{"formula": "diamond cubic Si", "sg": "Fd-3m", "case": "Ga_Si-N_Si associate, in its lowest form at each charge", "xc": "DD-r2SCAN", "relaxation volume in charge state 0 [Å3]": -17.9, "dE_f/dε for biaxial strain in the (001) plane, tension positive, q = 0 [meV/%]": 140, "strain sensitivity of the defect formation energy under [110] uniaxial tensile stress, signed minimum over orientations (q = 0) [meV/%]": 38, "strain derivative of the defect formation energy for uniaxial stress along [110] (tensile strain positive), charge state 0, maximum over defect orientations [meV/%]": 93}
{"formula": "α-Al2O3", "case": "H_i-O_i associate, in its lowest form at each charge", "xc": "r2SCAN", "remark": "not checked against measurements", "V_rel (q = +1, E_F = VBM) [Å3]": 11.2, "charge-state +1 relaxation volume, Fermi level pinned to the conduction band edge [Å3]": 19.2, "linear strain dependence of the formation energy under in-plane biaxial tension on (001), defect charge +1, Fermi level pinned at the valence band edge [meV/%]": -227, "minimum ∂E_form/∂ε over orientations, uniaxial tension along [100] with lateral relaxation, charge state +1, Fermi level at E_v [meV/%]": -135, "maximum strain derivative of the defect formation energy over orientations, uniaxial tension along [100], charge state +1, Fermi level at the VBM [meV/%]": -11}
{"formula": "rhombohedral LaAlO3", "sg": "R-3c", "case": "F_O, in its lowest form at each charge", "xc": "DD-r2SCAN", "remark": "rough, as the host's stress is far from linear; not checked against measurements", "V_rel (q = +1, E_F = VBM) [Å3]": 0.8, "charge-state +1 relaxation volume, Fermi level pinned to the conduction band edge [Å3]": -0.5, "linear strain dependence of the formation energy under in-plane biaxial tension on (001), defect charge +1, Fermi level pinned at the valence band edge [meV/%]": -15, "minimum ∂E_form/∂ε over orientations, uniaxial tension along [100] with lateral relaxation, charge state +1, Fermi level at E_v [meV/%]": -10, "maximum strain derivative of the defect formation energy over orientations, uniaxial tension along [100], charge state +1, Fermi level at the VBM [meV/%]": 0}
{"formula": "tetragonal rutile SnO2", "case": "Ga_i, in the lowest form on its migration path", "xc": "r2SCAN", "remark": "not checked against measurements", "V_rel (q = +3, E_F = VBM) [Å3]": 9.9, "charge-state +3 relaxation volume, Fermi level pinned to the conduction band edge [Å3]": 35.6}
{"formula": "4H-SiC", "case": "Cu_Si, in its lowest form at each charge", "xc": "HSE06", "remark": "not checked against measurements", "V_rel (q = -2, E_F = VBM) [Å3]": 4.9, "charge-state -2 relaxation volume, Fermi level pinned to the conduction band edge [Å3]": 4.1, "linear strain dependence of the formation energy under in-plane biaxial tension on (001), defect charge -2, Fermi level pinned at the valence band edge [meV/%]": -35, "minimum ∂E_form/∂ε over orientations, uniaxial tension along [100] with lateral relaxation, charge state -2, Fermi level at E_v [meV/%]": -44, "maximum strain derivative of the defect formation energy over orientations, uniaxial tension along [100], charge state -2, Fermi level at the VBM [meV/%]": 21}
{"formula": "rock-salt TiC", "case": "Si_C", "xc": "PBEsol", "remark": "not checked against measurements", "defect relaxation volume [Å3]": 10.6, "rate of change of formation energy with (001) in-plane biaxial tensile strain [meV/%]": -274, "slope of defect formation energy vs. axial tensile strain, uniaxial stress in the [100] direction [meV/%]": -112}
{"formula": "alpha-quartz SiO2", "sg": "P3221", "case": "As on Si's site next to interstitial F, in its lowest form at each charge", "xc": "HSE06", "remark": "not checked against measurements", "relaxation volume in charge state 0 [Å3]": 29.6, "dE_f/dε for biaxial strain in the (001) plane, tension positive, q = 0 [meV/%]": -104, "strain sensitivity of the defect formation energy under [100] uniaxial tensile stress, signed minimum over orientations (q = 0) [meV/%]": -73, "strain derivative of the defect formation energy for uniaxial stress along [100] (tensile strain positive), charge state 0, maximum over defect orientations [meV/%]": -25}
{"formula": "wurtzite ZnO", "sg": "P6_3mc", "case": "Si_Zn-V_Zn associate, in the lowest form on its migration path", "xc": "HSE06", "remark": "a rival form or path lies close; not checked against measurements", "relaxation volume in charge state 0 [Å3]": -2.2}
{"formula": "zinc-blende GaP", "case": "Si_Ga-H_i associate, in its lowest form at each charge", "xc": "DD-r2SCAN", "remark": "not checked against measurements", "relaxation volume in charge state 0 [Å3]": -1.6, "dE_f/dε for biaxial strain in the (001) plane, tension positive, q = 0 [meV/%]": 10, "strain sensitivity of the defect formation energy under [110] uniaxial tensile stress, signed minimum over orientations (q = 0) [meV/%]": -4, "strain derivative of the defect formation energy for uniaxial stress along [110] (tensile strain positive), charge state 0, maximum over defect orientations [meV/%]": 14}
{"formula": "polar orthorhombic HfO2", "sg": "Pca2_1", "case": "Ta_Hf, in its lowest form at each charge", "xc": "HSE06", "remark": "not checked against measurements", "relaxation volume in charge state 0 [Å3]": -1.9}
{"formula": "cubic Y2O3", "case": "F_O-F_O associate, in its lowest form at each charge", "xc": "r2SCAN", "remark": "not checked against measurements", "V_rel (q = -1, E_F = VBM) [Å3]": 10.1, "charge-state -1 relaxation volume, Fermi level pinned to the conduction band edge [Å3]": 5.7}
{"formula": "monoclinic ZrO2", "sg": "P2_1/c", "case": "Ar_i, in the lowest form on its migration path", "xc": "HSE06", "remark": "not checked against measurements", "relaxation volume in charge state 0 [Å3]": 11.3}
{"formula": "CuAl2", "sg": "I4/mcm", "case": "Al on Cu's site", "xc": "r2SCAN", "defect relaxation volume (96-site supercell) [Å3]": 7.6, "Bader net charge of the aluminum atom in the antisite defect [e]": 0.20}
{"formula": "Nb", "sg": "Im-3m", "case": "Li_Nb", "xc": "r2SCAN", "defect relaxation volume (216-site supercell) [Å3]": -3.0, "d_min(defect–Nb) [Å]": 2.86, "Bader charge on the Li point-defect atom [e]": 0.82}
{"formula": "InGaZnO4", "sg": "P2/m", "case": "Li on Zn's site next to Zn on Ga's site, with its cations ordered, in its lowest form at each charge", "xc": "r2SCAN", "remark": "not checked against measurements", "relaxation volume in charge state 0 [Å3]": 5.1, "dE_f/dε for biaxial strain in the (001) plane, tension positive, q = 0 [meV/%]": -77, "∂E_form/∂ε for [100] uniaxial loading with free lateral relaxation, tensile strain positive, charge 0 [meV/%]": -60}
{"formula": "wurtzite GaN", "sg": "P6_3mc", "case": "V_Ga-H_i associate, in its lowest form at each charge", "xc": "HSE06", "remark": "not checked against measurements", "V_rel (q = -2, E_F = VBM) [Å3]": 2.5, "charge-state -2 relaxation volume, Fermi level pinned to the conduction band edge [Å3]": -9.7, "linear strain dependence of the formation energy under in-plane biaxial tension on (001), defect charge -2, Fermi level pinned at the valence band edge [meV/%]": 1, "minimum ∂E_form/∂ε over orientations, uniaxial tension along [100] with lateral relaxation, charge state -2, Fermi level at E_v [meV/%]": -12, "maximum strain derivative of the defect formation energy over orientations, uniaxial tension along [100], charge state -2, Fermi level at the VBM [meV/%]": 6}